compound & symmetry & system & theory & remark & result \\
\hline
beta-silicon carbide & - & V_C defect, N↑ − N↓ equivalent to 0 μB at q = +2 and 1 μB at q = +1 & DFT (r2SCAN) & such energies were too low in their lab check & vertical photoionization energy (electron release from charge +1) 0.97 eV; vertical emission energy if radiative (hole capture at charge +1) 0.75 eV \\
bromellite (beryllium oxide) & - & B_Be defect, N↑ − N↓ equivalent to 0 μB at q = +1 and 1 μB at q = 0 & DD-r2SCAN & one charge is never the lowest (negative U); such values missed their lab check & vertical photoionization energy (electron release from charge 0) 6.45 eV; vertical emission energy if radiative (hole capture at charge 0) 5.26 eV \\
C-type yttrium oxide & - & Ni_Y defect, 6-coordinate Y site, mean Y–O bond length 2.28 Å, spin-only moments 1 μB (charge -2) and 0 μB (charge -3), charge -2 in a higher-lying local minimum & DFT (r2SCAN) & it has rearranged away from the named sites; such energies were too low in their lab check & vertical photoionization energy (electron release from charge -3) 1.72 eV \\
monoclinic HfO2 & P21/c & C on O's site next to La on Hf's site, on the O site with 4 Hf neighbours at a mean 2.20 Å, net spin 0 μB at charge -1 and 1 μB at charge -2, in a metastable form at charge -2 & DFT (r2SCAN) & a lower electronic state was found; such energies were too low in their lab check & vertical photoionization energy (electron release from charge -2) 3.37 eV \\
rutile SnO2 & P42/mnm & vacancy of Sn, net spin 2 μB at charge -2 and 1 μB at charge -3 & DD-r2SCAN & one charge is never the lowest (negative U); such values missed their lab check & vertical photoionization energy (electron release from charge -3) 2.38 eV; vertical emission energy if radiative (hole capture at charge -3) 1.61 eV \\
rutile titanium dioxide & P4₂/mnm & Os_Ti defect, N↑ − N↓ equivalent to 2 μB at q = 0 and 1 μB at q = -1 & DFT (r2SCAN) & depends on the cell's size; such energies were too low in their lab check & vertical photoionization energy (electron release from charge -1) 0.72 eV \\
ordered Hf₀.₅Zr₀.₅O₂ & Pc & Y_Zr-Hᵢ associate, spin magnetic moments of 1 and 0 μB in charge states -1 and -2, respectively, metastable in charge state -2 & DFT (r2SCAN) & one charge is never the lowest (negative U); such energies were too low in their lab check & vertical photoionization energy (electron release from charge -2) 4.20 eV \\
monoclinic zirconia & - & Sn_Zr defect, N↑ − N↓ equivalent to 0 μB at q = 0 and 1 μB at q = -1 & DFT (r2SCAN) & one charge is never the lowest (negative U); such energies were too low in their lab check & vertical photoionization energy (electron release from charge -1) 1.31 eV \\
hexagonal lanthanum oxide & P3̄m1 & substitutional vanadium on the lanthanum site, N↑ − N↓ equivalent to 2 μB at q = 0 and 3 μB at q = -1 & HISS & such values missed their lab check & vertical photoionization energy (electron release from charge -1) 3.64 eV \\
alpha-alumina & - & La_Al-V_O associate, N↑ − N↓ equivalent to 1 μB at q = -1 and 0 μB at q = -2 & hybrid DFT (HSE06) & the spin is unsure; such energies were too low in their lab check & vertical photoionization energy (electron release from charge -2) 1.37 eV; vertical emission energy if radiative (hole capture at charge -2) 6.75 eV \\
zircon-type hafnium silicate & - & Sb_Hf defect, N↑ − N↓ equivalent to 1 μB at q = -2 and 0 μB at q = -3 & DFT (r2SCAN) & one charge is never the lowest (negative U); a lower electronic state was found; such energies were too low in their lab check & vertical photoionization energy (electron release from charge -3) 2.86 eV; vertical emission energy if radiative (hole capture at charge -3) 3.13 eV \\
InGaZnO4 & P2/m & F on O's site next to W on In's site, with its cations ordered, on the In site with 6 O neighbours at a mean 2.19 Å and the O site with 1 Ga + 3 In neighbours at a mean 2.15 Å, net spin 1 μB at charge +3 and 2 μB at charge +2 & HISS & the pair isn't bound at some charges; such values missed their lab check & vertical photoionization energy (electron release from charge +2) 2.37 eV; vertical emission energy if radiative (hole capture at charge +2) 1.67 eV \\
α-quartz SiO2 & P3221 & C on O's site next to a vacancy of O, net spin 1 μB at charge -1 and 0 μB at charge -2 & DFT (r2SCAN) & such energies were too low in their lab check & vertical photoionization energy (electron release from charge -2) 2.65 eV; vertical emission energy if radiative (hole capture at charge -2) 3.96 eV \\
bixbyite In2O3 & Ia-3 & Zn on In's site next to interstitial H, on the In site with 6 O neighbours at a mean 2.19 Å, net spin 1 μB at charge +1 and 0 μB at charge 0, in a metastable form at charge +1 & HISS & the host also self-traps holes; such values missed their lab check & vertical photoionization energy (hole release from charge +1) 2.30 eV \\
β-silicon nitride & - & B_Si-O_N associate, 3-coordinate N site, mean N–Si bond length 1.74 Å, spin-only moments 1 μB (charge -1) and 0 μB (charge -2), charge -2 in a higher-lying local minimum & DFT (r2SCAN) & one charge is never the lowest (negative U); the pair isn't bound at some charges; such energies were too low in their lab check & vertical photoionization energy (electron release from charge -2) 2.17 eV; vertical emission energy if radiative (hole capture at charge -2) 2.82 eV \\
diamond cubic Si & Fd-3m & Sn on Si's site next to interstitial F, net spin 0 μB at charge +1 and 1 μB at charge 0, in a metastable form at charge +1 & HISS & it has rearranged away from the named sites; one charge is never the lowest (negative U); the pair isn't bound at some charges; such values missed their lab check & vertical photoionization energy (electron release from charge 0) 0.33 eV; vertical emission energy if radiative (hole capture at charge 0) 1.09 eV \\